rhombohedral ordered Hg0.6Zn0.4Te (R3m), (11-20)-oriented surface, 6.7-Å-thick slab; N12; VBM depth below vacuum: 4.83 eV
tetragonal Hf-Ta-Ru compound Hf2TaRu (P4/mmm), (110)-oriented surface, 9.1-Å-thick slab; PBEsol; average DOS within approximately ±0.2 eV of the Fermi level: 0.851 states/eV per atom
hexagonal strontium nickel aluminum germanide Sr3NiAl3Ge2 (P-62m); HSE06; E_form: -0.39 eV/atom
hexagonal Al3 As1 Sb2 (P63mc), (10-10)-oriented surface, 11.0-Å-thick slab; MGGAC; computed smallest direct gap: 1.556 eV
orthorhombic strontium platinum hydride SrPtH4 (Immm), (001)-oriented surface, 7.0-Å-thick slab; PBEsol; electron affinity: 4.06 eV
FeCo3Ge (Cmcm), (001) surface, 7.9 Å film; PBEsol; average DOS within approximately ±0.2 eV of the Fermi level: 0.835 states/eV per atom; spin polarization near EF: -52.47 %; maximum site-projected spin moment: 2.894 μB
HfCoSi (Pnma), Ag substituting for Hf, 1 in 8; PBEsol; average DOS within approximately ±0.4 eV of the Fermi level: 0.693 states/eV per atom
cubic Pt-Cu-Al compound PtCuAl2 (Fm-3m), neutral Pt vacancy, relative to the pure elements, supercell of 32 atoms; r²SCAN; defect formation enthalpy ΔHf: 3.00 eV